Calculated properties

We ran r2SCAN+rVV10 on tetragonal SrTiO$_3$(001), SrO-ended, hydroxylated and restructured, bearing OH bridged between two Sr as well as lattice OH, with 5.0 HF nm⁻² adsorbed (cell area 1.21 nm²) (remark: a rebuilt layer, which a real surface needn't reach; from a provisional projection) and found that its mean ICOHP of the intact back bonds to Sr, Ti before the modification (surface O bonded to 1 H of the added atoms) is -1.70 eV and its mean ICOHP of the intact back bonds to Sr, Ti after the modification (surface O bonded to 1 H of the added atoms) is -1.09 eV.
When a C atom (bonded to 1 C at 1.63 Å and 3 Si at 1.91 to 1.95 Å; bonded to the added C; 3.6 Å into the 4H-SiC from the interface) at C on Si's site (charge 0; 2.3 Å into the 4H-SiC from the interface) in a stack of nitrided SiO2 on 4H-SiC(11-20) is calculated with HSE06 ΔSCF (remark: atoms' shifts narrowly missed their lab check; one small model of the interface), the core-level C 1s binding-energy shift (relative to the same atom without the defect) is 0.71 eV.
When cubic ZnTe [F-43m, cubic] (sheared along [-1-12] on (111), cell otherwise free to relax) is calculated with r²SCAN (remark: on a k-mesh that may miss the band edges), the calculated band gap (at 35% shear strain) is 0.00 eV.
When a Mo atom (in Cl2MoO2; bonded to 2 O and 2 Cl, and to Br of the surface) of reacted MoO2Cl2 (turned into BrCl2MoO2 (with Br from the slab, on Si)) on Br–Si(100)(2×1) with one Si–Br bond per dimer atom (surface concentration Γ = 0.85 nm⁻²) is calculated with HSE06 ΔSCF on r2SCAN+rVV10 geometries (remark: its lab check passed, but had no case like this; its calibration, in a metal, may not carry over; other products may be lower; less sure, as electrons probably drifted into a level that the hole pulls down; functionals disagree widely; less sure for a transition metal in a compound), the core-level Mo 3d5/2 binding energy (from the vacuum level of the adsorbate-free surface, calibrated to one measured line) is 237.45 eV.
When an O vacancy near the SiO$_2$/Si$_{0.75}$Ge$_{0.25}$(001) interface, Si$_{0.75}$Ge$_{0.25}$ coherently strained to Si (5.7 Å into the amorphous SiO2 from interface 1, total charge 0, reaction: Si-Si + a free H atom → Si• + H-Si, or a bridge of H) is calculated with r²SCAN (remark: one path at one site in one model; not checked against measurements), the reverse barrier is 1.71 eV.
When the reaction NH2* + H* → NH3(g) (recombinative desorption) at two neighbouring top atoms (Ga-NH2 and Ga-H) on otherwise H-covered Al$_{0.5}$Ga$_{0.5}$N(0001) surface (0.75 ML H (per top-layer atom), cell area 1.02 nm²) is calculated with rev-vdW-DF2//r2SCAN+rVV10 (remark: not checked against measurements; one random arrangement of the alloy; the initial surface has a lower form; the surface rearranged as it relaxed), the reaction energy (to the separated products) is 2.85 eV and the reaction energy (to the adsorbed products, before desorption) is 0.99 eV.
We ran RPBE on r2SCAN geometries on a $\mathrm{Y_{Zr}}$ center in cubic ZrC [Fm-3m, cubic] (remark: not checked against measurements) and found that its solution energy (against bulk Y and bulk Zr) is 1.77 eV.
When diffusion of the interstitial B in bulk Al3Sc is calculated with PBEsol (remark: the same calculation in r2SCAN missed its lab check), the migration barrier is 1.64 eV.
When Bi on La's site in hexagonal La2O3 [P-3m1] (net spin 0 μB at charge +2 and 1 μB at charge +1) is calculated with DD-r2SCAN (remark: one charge is never the lowest (negative U); one vibration describes it poorly; the host also self-traps holes; such barriers missed their lab check, and real ones can be far lower), the classical capture barrier from the configuration-coordinate curves (hole capture at charge +1) is 0.06 eV and the Marcus capture barrier (hole capture at charge +1) is 0.03 eV.
When a Ga vacancy near the interface of SiO2 on the polar faces of GaN (1.2 Å into the GaN from interface 2, the N face, (000-1), of GaN against SiO2, at a site bonded to 4 N) is calculated with HSE06 (remark: one site in one model; a metastable level; the defect moves or rebonds away from this site; not converged with the cell's size; an unsure charge correction; this method missed its lab check), the transition level above valence band of GaN (-2/-3) is 2.01 eV, the transition level below conduction band of GaN (-2/-3) is 1.20 eV, the transition level above valence band of amorphous SiO2 (-2/-3) is 3.07 eV and the transition level below conduction band of amorphous SiO2 (-2/-3) is 4.40 eV.
We ran r2SCAN on HSE06 geometries on Zn on Ga's site next to interstitial F in wurtzite GaN [P63mc] (charge -1, spin 1/2, about Cs symmetry, nucleus: Zn with 3 N at 1.95 to 2.02 Å and 1 F at 1.96 Å, part of the defect, 2.91 Å from the atom with the most spin) (remark: the isotropic part lacks core polarization) and found that its isotropic ⁶⁷Zn hyperfine coupling a is -2.79 MHz and its axial ⁶⁷Zn hyperfine coupling b (A∥ = a + 2b) is 0.33 MHz.
We ran PBEsol on a single Co adatom on Cu(111) with Mn in a quarter of its top layer (remark: the added element's arrangement is assumed) and found that its distance to the nearest Cu atom (at the easiest hop's saddle) is 2.29 Å, its height above the clean surface's outermost atom (at the easiest hop's saddle) is 1.59 Å, its Bader charge (at the easiest hop's saddle) is 0.09 e and its magnitude of its Hirshfeld spin moment (at the easiest hop's saddle) is 1.99 μB.
We ran transition-state theory on r2SCAN+rVV10 on the reaction B-O-H* + AlMe3 → B-O-AlMe2* + CH4 (next cycle's ligand exchange; following O-H* + BCl3 → O-BCl2* + HCl and then O-BCl2* + H2O → O-BCl(OH)* + HCl and then O-BCl(OH)* + H2O → O-B(OH)2* + HCl; the grafted B is bonded to one O of the surface) on α-cristobalite SiO2(101) with 4.9 single silanols per nm² (1.63 nm² cell) (remark: this method missed its lab check on barriers) and found that its log10 of the rate of crossing the barrier in s⁻¹ (from the gas at 1 Torr, per free site, 400 °C) is 4.5, its log10 of the rate constant of crossing the barrier in s⁻¹ (from the adsorbed state, 100 °C) is 6.5, its log10 of the rate constant of crossing the barrier in s⁻¹ (from the adsorbed state, 200 °C) is 7.9, its log10 of the rate constant of crossing the barrier in s⁻¹ (from the adsorbed state, 300 °C) is 8.9 and its log10 of the rate constant of crossing the barrier in s⁻¹ (from the adsorbed state, 400 °C) is 9.5.
We ran r²SCAN on a V_O defect in the vicinity of the interface between HfO$_2$/SiO$_2$ and Si$_{0.75}$Ge$_{0.25}$(001) coherently strained to Si (0.3 Å into the Si0.75Ge0.25 from interface 1, the upper (001) face of Si0.75Ge0.25 against SiO2, total charge 0, reaction: Si-Si + H2S → Si-SH + H-Si) (remark: one path at one site in one model; an end point may not be fully relaxed; the path dips below its end; not checked against measurements) and found that its energy of the final state relative to the neutral site alone and H2S in the gas is 0.47 eV.
When the reaction F(g) → F(surface) on clean Rh(111) surface after uptake of 4.0 F atoms/nm² (cell area 0.75 nm²) is calculated with r2SCAN+rVV10 (remark: this method missed its lab check; r2SCAN+rVV10's magnetism here may be an artefact), the mean reaction energy (from zero up to this coverage) is -3.74 eV.
We ran r²SCAN on a regular Si-N bond near the Si$_3$N$_4$/Si(001) interface (1.8 Å into the amorphous Si3N4 from interface 1, total charge 0, reaction: among the atoms of Si-N + H2O, a step that breaks Si-N and O-H and forms Si-O and N-H) (remark: one path at one site in one model; not checked against measurements) and found that its energy of the initial state relative to the neutral site alone and H2O in the gas is 0.21 eV and its energy of the final state relative to the neutral site alone and H2O in the gas is -0.01 eV.
When an interface-adjacent As vacancy in the Al$_2$O$_3$/In$_{0.5}$Ga$_{0.5}$As(001) heterostructure with a cation-terminated In$_{0.5}$Ga$_{0.5}$As surface (4.9 Å deep in In$_{0.5}$Ga$_{0.5}$As, measured from interface 1 (upper cation-terminated (001) face of In$_{0.5}$Ga$_{0.5}$As against Al$_2$O$_3$), 2 Ga + 2 In neighbours) is calculated with TASK (remark: one site in one model; a metastable level in HSE06; includes a wider rearrangement of the stack; not converged with the cell's size; the same calculation in HSE06 missed its lab check), the transition level above valence band of In0.5Ga0.5As (+1/0) is 0.68 eV and the transition level above valence band of In0.5Ga0.5As (0/-1) is 0.45 eV.
We ran transition-state theory with Eckart tunneling on CCSD(T)//ωB97X-D3(BJ) on the gas-phase protolysis MoO2I2 + HN(CH3)2 → MoO2(N(CH3)2)I + HI (remark: the same calculation in ωB97M-V missed its lab check on rates; its basis overbinds saddles with such heavy atoms, so the barrier is probably too low) and found that its log10 of the rate constant in cm³ molecule⁻¹ s⁻¹ (100 °C, high-pressure limit) is -18.9, its log10 of the rate constant in cm³ molecule⁻¹ s⁻¹ (200 °C, high-pressure limit) is -18.0, its log10 of the rate constant in cm³ molecule⁻¹ s⁻¹ (300 °C, high-pressure limit) is -17.3 and its log10 of the rate constant in cm³ molecule⁻¹ s⁻¹ (400 °C, high-pressure limit) is -16.8.
When an O atom (bonded to 3 Ga and 1 Zn; 2.46 Å from the defect) at an O vacancy (charge 0; the missing O was bonded to 1 In, 1 Ga and 1 Zn; nearest metals Ga at 1.5 Å, In at 1.6 Å, Zn at 2.2 Å, Ga at 3.3 Å and Ga at 3.6 Å) in amorphous 1:4:1 indium-gallium-zinc oxide is calculated with r²SCAN (remark: such values missed their lab check; a learned potential made the glass; the sign means little, as η is near 1), the quadrupole coupling C_Q of ¹⁷O is -2.44 MHz and the field-gradient asymmetry η is 0.98.
When a $\mathrm{B_{i}}$ center in trigonal Ni$_2$Al$_3$ [P-3m1, trigonal] (most stable site, B taken from α-rhombohedral B) is calculated with RPBE on rescaled r2SCAN geometries (remark: not checked against measurements; the lowest interstitial has a host atom off its site, which may take a high barrier to reach; in the undisturbed crystal it would dissolve less, bind to vacancies more strongly and perhaps move faster), the solution energy (without zero-point energy) is 1.74 eV.
We ran rev-vdW-DF2 on an atomic H adsorbate on the Al termination of RuAl(100) after preadsorption of CH$_3$ to a surface density of 6.5 per nm² (A = 1.07 nm²) (remark: this method missed its lab check on clean surfaces) and found that its formation energy (against H2(g)) is -0.36 eV and its change in adsorption energy from the clean surface (positive if weaker) is -0.17 eV.
When SiH2(NHtBu)2 adsorbed on Si0.5Ge0.5(100), with OH on each dimer's Si and H on its Ge, on alternate sides of the row (molecular adsorption, coverage 0.41 nm⁻²) is calculated with r2SCAN+rVV10 (remark: one random arrangement of the alloy), the deformation energy of the surface is 0.19 eV, the deformation energy of the adsorbate is 0.25 eV, the interaction energy of the deformed adsorbate and surface is -1.49 eV and the nonlocal dispersion term of the adsorption energy is -0.52 eV.
We ran PBE0-D3(BJ)/SMD//B3LYP-D4 with no outer waters on the binding of I⁻ to [ZnI(H$_2$O)$_5$]⁺ in water to give [ZnI$_2$(H$_2$O)$_2$] and 3 H$_2$O (remark: the same calculation in ωB97M-V/SMD missed its lab check; the method's mean absolute error on like measurements is 10.0 log units) and found that its log10 of the binding constant at 25 °C is 8.4.
When an O atom (bonded to 1 In and 3 Zn at 1.93 to 2.12 Å) in amorphous indium-zinc oxide (1:1 In:Zn) (no defects, quench #6) is calculated with HSE06 on r2SCAN geometries (remark: such values missed their lab check; a learned potential made the glass), the quadrupole coupling C_Q of ¹⁷O is -2.82 MHz.